Simulation summary

SrPbCl4 [R-3m]
functional: DFT-LDA
hole mass (harmonic mean over directions): 0.904 m_e
shear modulus (Hill average): 14.45 GPa
Young's modulus (Hill average): 39.41 GPa
elastic constant C11: 65.91 GPa
elastic constant C12: 36.45 GPa

orthorhombic Ga2InAs3 [Imm2]
functional: DFT (PBE)
remark: without LO-TO splitting
top optical phonon: 245 cm⁻¹